First-principles data

| crystal | space group | functional | calculated energy band gap [eV] |
|---|---|---|---|
| ScSI | Pmmn | hybrid DFT (HSE06) | 2.47 |
| Ba4Ti3Si3O16 | Cm | hybrid DFT (HSE06) | 5.71 |
| AsTeI | P-3m1 | hybrid DFT (HSE06) | 1.33 |
| SnCa2Sr3S6 | Cmcm | DFT (r2SCAN) | 0.87 |
| CrCuF6 | P-1 | hybrid DFT (HSE06) | 3.10 |
| LiSn3 | Cmce | DFT (r2SCAN) | 0.00 |
| fluorite-type mercury difluoride | - | DFT (r2SCAN) | 1.45 |
| KScO2 | R-3m | hybrid DFT (HSE06) | 5.36 |
| Y2C2O10S | C2/c | G0W0 with spin-orbit coupling | 8.43 |
| CuBa2LiH6 | P4/mmm | hybrid DFT (HSE06) | 1.79 |
| Ca3BiBr3 | Pm-3m | r2SCAN+rVV10 | 1.91 |
| CdK5P2 | P-3m1 | DFT (r2SCAN) | 0.00 |
| Cd3Pd2Y | P6/mmm | DFT (PBE) | 0.00 |
| K2PdH4 | I4/mmm | hybrid DFT (HSE06) | 3.91 |
| beta-Zn2SeO3Cl2 | - | hybrid DFT (HSE06) | 5.69 |
| VKOF4 | P21/c | hybrid DFT (HSE06) | 5.39 |